DFT results

According to r²SCAN (VASP, four layers), O/Tb(0001) (remark: unreliable for Cr and the heavier lanthanides; may be unconverged) has a change in work function at 1/4 ML of 0.23 eV.